DFT results

*Zn(C2H5)Cl → *Zn(C2H5) + *Cl over Ru(0001) / RPBE//rev-vdW-DF2 (remark: no saddle, as the path falls straight to the products; a reactant or product has no intact minimum) / maximum energy along the proposed reaction path, relative to the gas-phase reactant: -0.38 eV
the aqueous conversion of [Zn(NO3)(H2O)5]⁺ (octahedral, singlet, ligand bound by 1 O) to [Zn(NO3)(H2O)4]⁺ (trigonal bipyramidal, singlet, ligand bound by 1 O), balanced by liquid water; ligand, in any protonation state: nitrate / ωB97M-V/SMD//B3LYP-D4 with no outer waters (remark: not checked against measurements) / ΔG° at 25 °C: 10.2 kJ mol⁻¹
InGaZnO4 in the amorphous state, O atom (bonded to 2 Ga and 1 Zn; 2.48 Å from the defect) at an O vacancy (charge +2; the missing O was bonded to 2 Ga and 1 Zn; nearest metals Ga at 1.6 Å, Zn at 1.9 Å, Zn at 2.5 Å, Ga at 2.8 Å and Zn at 3.1 Å) / LAK on r2SCAN geometries (remark: such values missed their lab check; a learned potential made the glass; includes a lasting rearrangement of the glass) / ¹⁷O QCC (C_Q): 3.90 MHz
amorphous Si3N4 with surface densities of 4.3 NH2 and 4.3 NH per nm², dicarbonyl(methylcyclopentadienyl)(nitrosyl)molybdenum adsorbed on a full inhibitor layer of acetylacetone (enol) (bound by Hacac + NH2* → C5H7O2* + NH3; 3.4 per nm²), less one molecule per cell,, surface cell area 1.16 nm², p = 10 Pa / transition-state theory on optB88-vdW//r2SCAN+rVV10 (remark: not checked against measurements; one patch of a glass that a learned potential made; the slab has a lower form; with estimated vibrations) / log10 of the equilibrium site occupancy (fraction of sites) by the intact molecule at 250 °C, neglecting reactions: -4.9
interstitial O in non-crystalline In-Zn oxide of metal ratio In:Zn = 1:5, charge 0, as a peroxide ion, with O bonded to In at 2.13 Å, In at 2.44 Å, and O bonded to Zn at 1.97 Å, Zn at 2.07 Å, In at 2.22 Å / r2SCAN (remark: a learned potential made the glass) / oxygen–oxygen bond length: 1.506 Å / ω_max of the defect (harmonic, host fixed): 842 1/cm / mean Bader atomic charge QB of the specified O atoms: -0.71 e
dissociative ionization of gaseous SiBrI into SiBr + I⁺ + 2 e⁻ by electron impact / r2SCAN-D4//ωB97X-D3(BJ) (remark: not checked against measurements) / Eth (thermochemical, 0 K): 13.30 eV
interstitial H defect in the near-interface region of model 2 of the SiO2/Si(001) stack, 0.4 Å into the Si from interface 2, bonded to 2 Si at charge +1, bonded to 1 Si at charge -1 / r2SCAN (remark: one site in one model; shallow levels aren't counted; its depth differs with its charge) / charge state of lowest formation energy with EF at the silicon valence band edge: 1 e / equilibrium defect charge for the Fermi level at EC of Si: -1 e
amorphous Al2O3 with 7.2 OH per 100 Å² of surface, MoO2Cl2 adsorbed on a full inhibitor layer of 1,3-diisopropylimidazol-2-ylidene (bound by IiPr → IiPr*; 0.9 per nm²), in-plane cell area 1.11 nm² / transition-state theory on r2SCAN+rVV10 (remark: not checked against measurements; one patch of a glass that a learned potential made; the slab has a lower form; with estimated vibrations) / Arrhenius activation energy Ea,des for desorption of the intact molecule, T = 400 °C: 1.75 eV / log10 of the prefactor of molecular desorption in s⁻¹ at 400 °C: 17.4 / lg(k_des/s⁻¹), molecular desorption, T = 250 °C: 0.5 / lg(k_des/s⁻¹), molecular desorption, T = 400 °C: 4.3 / lg(k_des/s⁻¹), molecular desorption, T = 550 °C: 6.7
aqueous cleavage of the Si-Si bond of SiH2(OH)-SiH2PH2 (a cluster model of phosphorus-doped silicon) by water, associative mechanism in pure water, 3 extra explicit H2O, alternative to the lowest-energy path found / DLPNO-CCSD(T)/CBS//B3LYP-D4 plus ωB97M-V/SMD solvation (remark: this method missed its lab check) / largest free energy barrier at 25 °C measured from the reactants or any preceding minimum: 113.3 kJ mol⁻¹
freestanding (111)-oriented ZrO2 thin film 5 cation layers thick, cut from the ferroelectric orthorhombic Pca2_1 phase, polarization axis c, +1.5% applied biaxial strain, 1 OH⁻ bound to the positively poled surface and as many H⁺ to the negatively poled one per 47 Å² cell / r2SCAN+rVV10 (remark: not checked against measurements) / average bond length of 2-fold coordinated O at the negative polar surface: 2.02 Å / mean atoms-in-molecules (AIM) charge per O atom bonded to 2 cations at the negative (P−) polar face: -1.28 e / average bond length of 3-fold coordinated O at the negative polar surface: 2.18 Å / mean atoms-in-molecules (AIM) charge per O atom bonded to 3 cations at the negative (P−) polar face: -1.34 e / average bond length of 4-fold coordinated O at the negative polar surface: 2.21 Å / mean atoms-in-molecules (AIM) charge per O atom bonded to 4 cations at the negative (P−) polar face: -1.34 e
AlClI3 on the Al-terminated (110) surface of Al3Ti / rev-vdW-DF2 (remark: a bond is so stretched that an adsorbate may be little more than its pieces) / shortest Al-Ti distance (adsorbate Al, surface Ti): 2.69 Å / shortest Al-Al bond length at the adsorbate/surface interface: 2.93 Å / shortest I-Al distance (adsorbate I, surface Al): 2.85 Å / d(Al–Cl) in the adsorbate: 2.18 Å / d(Al–I) in the adsorbate: 2.64 Å
amorphous HfO2 with 6.7 OH per nm², reaction O-H* + MoO2Br2 → O-MoOBr2(OH)*, 1.19 nm² cell, gas at 10 Pa / transition-state theory on r2SCAN+rVV10 (remark: this method missed its lab check on sticking probabilities; one patch of a glass that a learned potential made) / log10 of the first-order pre-exponential factor for reaction of the adsorbed species in s⁻¹ at 250 °C: 13.1 / log10(k/s⁻¹) from the adsorbed state at 250 °C: 8.6
electron-impact ion-pair formation of Sr⁺ and S⁻ from gas-phase SrS / PBE0-D3(BJ)//ωB97X-D3(BJ) (remark: not checked against measurements) / Eth (thermochemical, 0 K): 7.21 eV
Sc-substituted wurtzite AlN (25% of all cation sites) with neighboring c-plane cation layers filled one by one, Al36Sc12N48 cell at its equilibrium lattice parameters / PBEsol (remark: the same calculation in r2SCAN+rVV10 missed its lab check) / kt²: 7.6 %
bare W(110), tetrakis(ethylmethylamido)hafnium adsorbed on a full inhibitor layer of (dimethylamino)trimethylsilane (bound by SiMe3(NMe2) → SiC5H14N* + ½ H2; 2.0 per nm²), 1.48 nm² cell, gas at 10 Pa / transition-state theory on optB88-vdW//r2SCAN+rVV10 (remark: not checked against measurements; its electronic state is in doubt; with estimated vibrations) / log10 of the equilibrium site occupancy (fraction of sites) by the intact molecule at 250 °C, neglecting reactions: -7.4
gas-phase ion-pair formation e⁻ + GaMe2(NEt2) → GaMe2⁻ + NEt2⁺ (rearranged) + e⁻ / ωB97M-V//ωB97X-D3(BJ) (remark: not checked against measurements) / Eth (thermochemical, 0 K): 7.48 eV
AlAs, hafnium-for-aluminum substitution, in the q = +1 charge state / HSE06 / hafnium–arsenic distance for the 4 closest arsenic neighbors: 2.57 Å / Hf–As stretching force constant for the 4 nearest As neighbors: 8.7 eV/Å²
pristine (111) facet of Cu, ordered monolayer of the sulfonic acid C10H5F17O3S (R-SO3H → RSO3* + ½ H2, R = 1H,1H,2H,2H-perfluorodecyl) / r2SCAN+rVV10 on rev-vdW-DF2 geometries (remark: not checked against measurements; a small difference, which magnifies errors) / ΔE_rxn per additional molecule for a coverage change from 2.60 to 3.04 nm⁻² (exothermic if negative): -3.0 eV / ΔE_rxn per additional molecule for a coverage change from 3.04 to 3.64 nm⁻² (exothermic if negative): -2.8 eV
H transfer from adsorbed Mo(OH)Cl4 to the Mo/Si-terminated tetragonal MoSi2(110) surface to give MoOCl4* and H* / harmonic transition-state theory on optB88-vdW//rev-vdW-DF2 (remark: the same calculation in rev-vdW-DF2 missed its lab check on barriers) / log10 of the rate constant of the forward reaction in s⁻¹ at 200 °C: -0.3 / log10 of the rate constant of the forward reaction in s⁻¹ at 300 °C: 2.0 / log10 of the rate constant of the forward reaction in s⁻¹ at 400 °C: 3.6 / log10 of the reverse reaction rate per site in s⁻¹ at unit coverages and 300 °C: 1.1
zinc blende AlN, under no external stress / r2SCAN+rVV10 / mean qB(Al): 2.49 e / mean qB(N): -2.49 e
3C-SiC (F-43m), lithium-for-silicon substitution, neutral defect with 3 unpaired electrons, concentration 1 × 10²⁰ cm⁻³ / PBEsol (partly with r2SCAN force constants) + T-matrix and Boltzmann transport (remark: the same calculation in r2SCAN missed its lab check; leaves out scattering by the defect's spin or reorientation; the change in the bonds probably reaches beyond the atoms calculated; from a small supercell, whose images affect the defect strongly) / average inverse phonon lifetime due to defects at 2 THz: 0.56 ns⁻¹ / average inverse phonon lifetime due to defects at 3 THz: 3.1 ns⁻¹ / average inverse phonon lifetime due to defects at 4 THz: 11 ns⁻¹ / average inverse phonon lifetime due to defects at 6 THz: 130 ns⁻¹ / average inverse phonon lifetime due to defects at 8 THz: 160 ns⁻¹ / average inverse phonon lifetime due to defects at 12 THz: 100 ns⁻¹
Ru(EtCp)2 adsorbed on bare Ge(100), with buckled dimers (p(2×2)), coverage 0.78 × 10¹⁴ cm⁻², molecular state / r2SCAN+rVV10 / shortest adsorbate–surface Ru–Ge distance: 2.96 Å / largest Δr(Ru–C) upon adsorption: 0.047 Å / largest C-C bond length change, adsorbed minus free molecule: -0.014 Å
gas-phase dissociation WCl5(NCMe)⁺ → WCl5 + MeCN⁺, NCMe: acetonitrile / ωB97M-V//ωB97X-D3(BJ) (remark: not checked against measurements; far from the other functionals) / ΔE of dissociation at 0 K: 4.65 eV
threefold-coordinated Si atom bonded to two Si and one O, close to the HfSiO4/Si(001) interface, at a depth of 0.6 Å in Si, measured from interface 2 between its lower (001) face and HfSiO4 / r2SCAN (remark: one site in one model; the same calculation in HSE06 failed its lab check) / ε(+1/0) − E_VBM, Si: 0.09 eV